Crystal & Space group & System & Functional & Remark & Result \\
\hline
As$_2$GaK$_2$Li & Cmce & substitutional zinc on the gallium site, 1-in-4 replacement & DFT (PBEsol) & - & calculated largest gap near E$_F$ 0.841 eV; calculated E$_{LUMO}$ − E$_{HOMO}$ 0.000 eV \\
HgZnTe2 & Pna21 & neutral Zn-on-Hg antisite, 32-atom cell, from the pure elements & r2SCAN+rVV10 & doubtful: it includes the strain energy of another functional's geometry & energy of formation -0.61 eV \\
Cd$_2$OS(110) & I-42d & 5.8 Å thick film & vdW-DF3-opt1 & - & ionization energy 5.88 eV \\
ordered Ta$_{0.375}$Nb$_{0.625}$P & Cm & substitutional bismuth on the phosphorus site (site 4 of 8), 1-in-16 replacement & mBEEF & doubtful: it includes the strain energy of another functional's geometry & substitution energy E$_{sub}$ 3.84 eV \\
YbPb & P4/mmm & (101) surface, 8.3 Å film & HSE06 hybrid DFT & - & workfunction 3.55 eV \\
1T-platinum disulfide & - & substitutional cobalt on the platinum site, dopant: Co, 16.7% & r2SCAN meta-GGA & doubtful & total magnetization of the cell 0.188 Bohr magnetons; largest atomic spin magnetic moment 0.018 Bohr magnetons \\
CuMg$_4$Zn(100) & I422 & 6.5 Å thick film & HSE06 hybrid DFT & doubtful: it includes the strain energy of another functional's geometry & γ$_{surf}$ 0.96 J/m2 \\
indium vanadate-I & - & - & r2SCAN+rVV10 & - & formation energy per atom -2.29 eV atom⁻¹ \\
CaIrSn$_3$ & I4mm & neutral iridium-on-calcium antisite defect, 25-atom cell, chemical potentials of the pure elements & PET-MAD-S 1.6 (machine-learned potential) & - & energy of formation 3.26 eV \\
ordered MgHf$_{0.5}$Zr$_{1.5}$N$_3$(010) & C2/m & 4.8 Å thick film & DFT (PBEsol) & - & N(E) within ~0.2 eV of E$_F$ 0.354 states/eV per atom \\
GaBNP & C2/m & sheet, 1 layer & r2SCAN+D3(BJ) & - & cleavage energy E$_{cl}$ 0.46 J/m2 \\
C$_3$Hf$_4$O$_2$Zr$_2$ & C2 & - & r2SCAN+rVV10 & doubtful: it includes the strain energy of another functional's geometry & formation energy per atom -1.72 eV atom⁻¹ \\